| compound | space group | theory | Eg (r2SCAN+SOC) [eV] | experiment |
|---|---|---|---|---|
| PtS2 | P21/c | r2SCAN + spin-orbit coupling | 1.63 | PtS2 (P-3m1): band gap 0.95 eV |
| AsNaPb | P63mc | r2SCAN + spin-orbit coupling | 0.00 | - |